Computed values

* CaCdI$_{4}$ (C2/m): HSE06+D3(BJ) calculated largest spacing between adjacent energy levels near the Fermi level 3.307 eV, calculated energy of the lowest unoccupied state relative to the highest occupied state 3.307 eV
* Ba2Ca2As2O (I4/mmm), neutral As vacancy, 35-atom cell: HSE06 calculated largest spacing between adjacent energy levels near the Fermi level 0.709 eV, calculated energy of the lowest unoccupied state relative to the highest occupied state 0.000 eV
* YSc$_{2}$In$_{3}$N$_{6}$ (P4mm), neutral In-on-Y antisite defect, 48 atoms per supercell: r2SCAN0 calculated largest spacing between adjacent energy levels near the Fermi level 2.528 eV, calculated energy of the lowest unoccupied state relative to the highest occupied state 2.528 eV
* Cd$_{4}$Zn$_{2}$Se$_{5}$Te (Cm), neutral Zn vacancy (next to 2 Se and 2 Te), 36 atoms per supercell: MS0 (remark: doubtful: the moment doesn't fit the electron count, so bands are partly filled on this k-mesh) calculated largest spacing between adjacent energy levels near the Fermi level 0.856 eV, calculated energy of the lowest unoccupied state relative to the highest occupied state 0.000 eV
* ordered In$_{0.375}$Al$_{0.625}$N (Cm), neutral In vacancy (site 3 of 3), 48 atoms per supercell: DD-r2SCANH (remark: doubtful) calculated largest spacing between adjacent energy levels near the Fermi level 1.623 eV
* GeBi$_{4}$Te$_{7}$ (P$\bar{3}$m1), substitutional Sr on the Bi site (site 2 of 2), sublattice concentration 1/16: HSE06 calculated largest spacing between adjacent energy levels near the Fermi level 0.875 eV, calculated energy of the lowest unoccupied state relative to the highest occupied state 0.000 eV [measured: undoped GeBi4Te7 (P-3m1): band gap 0.21 eV (electrical resistivity)]
* Na2CaPbCl6 (R3), Se substituting for Cl (site 2 of 2), 1 in 18: PBEsol calculated largest spacing between adjacent energy levels near the Fermi level 3.244 eV, calculated energy of the lowest unoccupied state relative to the highest occupied state 0.301 eV
* Cd$_{3}$Hg$_{2}$Zn$_{3}$S$_{8}$ (P3m1), neutral S vacancy (site 3 of 8), 48 atoms per supercell: HSE06 calculated largest spacing between adjacent energy levels near the Fermi level 1.514 eV, calculated energy of the lowest unoccupied state relative to the highest occupied state 1.514 eV
* RbH$_{4}$VO$_{2}$F$_{4}$ (C2/c), neutral O vacancy, 24 atoms per supercell: r2SCAN+D3(BJ) calculated largest spacing between adjacent energy levels near the Fermi level 3.041 eV, calculated energy of the lowest unoccupied state relative to the highest occupied state 0.737 eV
* ordered MgS$_{0.2}$Se$_{0.8}$ (Immm), substitutional P on the S site, sublattice concentration 1/7: r²SCAN calculated largest spacing between adjacent energy levels near the Fermi level 1.846 eV, calculated energy of the lowest unoccupied state relative to the highest occupied state 0.513 eV
* chalcopyrite ZnGeP$_{2}$, substitutional Co on the Zn site, sublattice concentration 1/8: DSH calculated largest spacing between adjacent energy levels near the Fermi level 1.696 eV, calculated energy of the lowest unoccupied state relative to the highest occupied state 1.696 eV, net μ$_{spin}$ per cell 3 Bohr magnetons, highest spin magnetic moment among all atomic sites 2.662 Bohr magnetons [measured: undoped ZnGeP2 (I-42d): band gap 2.2 eV]
* LiBaAlF6 (P312), neutral F vacancy, 27-atom cell: HSE06 calculated largest spacing between adjacent energy levels near the Fermi level 6.240 eV, calculated energy of the lowest unoccupied state relative to the highest occupied state 1.541 eV, net μ$_{spin}$ per cell 1 Bohr magnetons, highest spin magnetic moment among all atomic sites 0.042 Bohr magnetons
* Zn2MnPN4 (Fmm2), Si substituting for P, 1 in 4: HSE06 calculated largest spacing between adjacent energy levels near the Fermi level 0.983 eV, calculated energy of the lowest unoccupied state relative to the highest occupied state 0.000 eV
* GaBPAs (R3m), neutral P vacancy, under -1.2% of biaxial strain in the (0001) plane (on the ordered crystal's own axes), 28-atom cell: DD-r2SCANH (remark: doubtful) calculated largest spacing between adjacent energy levels near the Fermi level 0.638 eV
* Hf$_{3}$Ge$_{3}$N$_{8}$ (C2): PBEsol calculated largest spacing between adjacent energy levels near the Fermi level 1.697 eV, calculated energy of the lowest unoccupied state relative to the highest occupied state 1.697 eV
* Ga$_{6}$Al$_{2}$P$_{7}$Sb (P1), substitutional Mg on the Al site (next to 2 P and 2 Sb), sublattice concentration 1/4: HSE06 (remark: doubtful) calculated largest spacing between adjacent energy levels near the Fermi level 0.526 eV